r²SCAN predicts that Co substituting for Ge in orthorhombic MgGeN2 (Pna21) (1 in 8) has a net spin moment of the cell of 5 μB and a largest spin moment on one atom of 2.931 μB.